First-principles data

Sc2IrNiPt2 (space group C2/m)
functional: PBEsol
volume: 16 A^3/atom

CoPtCu4 (space group P-3m1), (10-10) surface, 9.0 Å film
functional: PET-OMat-S (machine-learned potential)
surface energy: 1.6 J m-2

MgNi₄Ag₄ (space group I4/mmm, No. 139)
functional: PBEsol
density of states within about 0.4 eV of the Fermi energy: 1.097 states/eV per atom
spin polarisation near the Fermi level: -14.77 %
maximum spin magnetic moment on a single atom: 0.150 μB

KInBr3 (space group P-3), Rb substituting for K (9-fold site), 1 in 8
functional: r²SCAN
theoretical largest Eg near the Fermi energy: 2.839 eV
theoretical HOMO-LUMO energy gap ΔEHL: 2.839 eV

MgCoNi₂N (space group P4/mmm, No. 123)
functional: HSE06
net magnetization: 0.4 μB per atom

V₅IrGa₂ (space group I4/mmm, No. 139)
functional: HSE06
theoretical energy gap: 0.0 eV

Ca₂VIr₃ (space group P6₃/mmc, No. 194), (101̄0) surface plane, 4.7 Å thick layer
functional: vdW-DF-cx
vacuum work function: 2.1 eV

MgAgAs-type ErPtSb, neutral vacancy on the Sb sublattice, 24-atom supercell
functional: HSE06
maximum spin magnetic moment on a single atom: 3.027 μB

RbNaO (space group P4/nmm, No. 129), neutral vacancy on the Na sublattice, 24-atom supercell
functional: PBEsol
total spin moment per cell: 1 μB
maximum spin magnetic moment on a single atom: 0.100 μB

TaIrCo (space group P6₃/mmc, No. 194), (101̄0) surface plane, 3.7 Å thick layer
functional: PBEsol
density of states within about 0.2 eV of the Fermi energy: 0.922 states/eV per atom

Ba2TiMnSe6 (space group P-3m1), (10-10) surface, 12.0 Å film
functional: HSE06
remark: not the ground state
ionization potential (IP): 4.3 eV

ordered Sn₀.₅Ge₀.₂₅Si₀.₂₅ (space group I4̄2d, No. 122)
functional: HSE06
theoretical energy gap: 0.6 eV

Hf₂IrPd (space group Cmcm, No. 63)
functional: PBEsol
wavenumber of the lowest-lying optical phonon at the Brillouin zone centre (negative if imaginary): 53.05 cm^-1

dihafnium nitride (space group Pnnm, No. 58), (010) surface plane, 13.6 Å thick layer
functional: PBEsol
surface energy: 2.8 J m-2

zinc orthovanadate (space group R3̄m, No. 166)
functional: r2SCAN+D3(BJ)-ATM
formation energy per atom: -2.1 eV/atom

Sc₂Mn₃Zn₂Cd₂ (space group Fmm2, No. 42)
functional: PBEsol
volume: 15 A^3/atom

CaTi2Ir3 (space group P4/mmm)
functional: HSE06
remark: doubtful
density of states within about 0.4 eV of the Fermi energy: 0.361 states/eV per atom

CdZn₂S₂Te (space group P3m1, No. 156)
functional: Stillinger-Weber (force field)
elastic tensor component C44: 31.27 GPa
Poisson's ratio (Hill): 0.301
longitudinal sound speed in the polycrystalline material: 5.208 km s⁻¹
shear sound speed (polycrystalline): 2.776 km s⁻¹
Debye temperature (elastic): 318.2 K

MgGa5 (space group C2/m), (110) surface, 14.7 Å film
functional: PBEsol
vacuum work function: 4.2 eV

Y₃NO₃ (space group R3̄m, No. 166), N-site As, substituted fraction x = 1/4
functional: vdW-DF-cx
theoretical largest Eg near the Fermi energy: 1.448 eV
theoretical HOMO-LUMO energy gap ΔEHL: 1.448 eV

Bi₂Sn₃As₆ (space group Cm, No. 8), Sn-site Al (site 3 of 3), substituted fraction x = 1/9
functional: PBEsol
remark: doubtful
density of states within about 0.4 eV of the Fermi energy: 0.304 states/eV per atom

Sr₅SnSe₆ (space group C2/m, No. 12), (010) surface plane, 6.5 Å thick layer
functional: HSE06
theoretical energy gap: 1.4 eV

Sr₆RhSb₂, (101̄0)-cut slab, around 8 Å in thickness, indices relative to the ordered structure's axes
functional: PBEsol
a-axis lattice constant: 4.650 Å
cell parameter along the b axis: 8.663 Å
mean nearest-neighbour distance: 3.188 Å
thickness excluding van der Waals radii: 6.266 Å

In₂AlN₂As (space group Imm2, No. 44), neutral N-on-As antisite, 30-atom simulation cell, with respect to the elemental phases
functional: SevenNet-l3i5 (machine-learned potential)
E_form: -0.3 eV

PdCu₄Zn₅ (space group P4/mmm, No. 123), (110) surface plane, 8.3 Å thick layer
functional: r²SCAN
remark: doubtful: the cells may differ in a second way, such as a distortion that only some of them made, so their differences needn't come from the stated change
vacuum work function: 4.7 eV

ScSbS₃ (space group C2/m, No. 12)
functional: rev-vdW-DF2
density ρ: 4.053 g cm⁻³
mean nearest-neighbour distance: 2.562 Å
a-axis lattice constant: 13.32 Å
cell parameter along the b axis: 3.601 Å
cell parameter along the c axis: 8.990 Å
interaxial angle β in the conventional cell: 91.90 degrees

Sr3Ga3Si2SbO14 (space group P321)
functional: r²SCAN
theoretical largest Eg near the Fermi energy: 4.387 eV
theoretical HOMO-LUMO energy gap ΔEHL: 4.387 eV

MgLaNO (space group Pca21), (100) surface, 5.7 Å film
functional: HSE06
theoretical energy gap: 2.4 eV

Cu4Zn2Ge2S4TeSe3 (space group P1)
functional: PBEsol
enthalpy of mixing ΔH_mix from the C2 end members Cu₂ZnGeS₂Te₂ and Cu₂ZnGeS₂Se₂: 6.101 meV atom⁻¹

HfPtSi (space group Pnma, No. 62)
functional: LDA
theoretical energy gap: 0.0 eV

ordered PbS₀.₅Te₀.₅ (space group R3m, No. 160), (112̄0) surface plane, 10.6 Å thick layer
functional: LDA
surface energy: 0.4 J m-2

FeSO4F (space group C2/c), Cl substituting for O (site 1 of 2), 1 in 16
functional: PBEsol
remark: not the ground state
total spin moment per cell: 19 μB
maximum spin magnetic moment on a single atom: 3.868 μB